Computed values

| compound | space group | theory | remark | highest Γ-point phonon frequency [cm^-1] |
|---|---|---|---|---|
| tetragonal Ir5Pt | No. 123 | SevenNet-l3i5 (machine-learned potential) | without LO-TO splitting | 183 |